Computed values

TiBrCl (Imma) by DFT (LDA) (remark: doubtful: it includes the strain energy of another functional's geometry) => energy relative to the P4/nmm order -0.740 meV/atom
L10 PdAu (P4/mmm) by WC (remark: doubtful: it includes the strain energy of another functional's geometry) => energy relative to the P4/nmm order -31.75 meV/atom
ordered Sn0.5Ge0.5O (I4mm) by r2SCAN+rVV10 => energy relative to the P4/nmm order -1.970 meV/atom
Ag2IBr (Imm2) by DFT (LDA) (remark: doubtful: it includes the strain energy of another functional's geometry) => energy relative to the P4/nmm order -1.051 meV/atom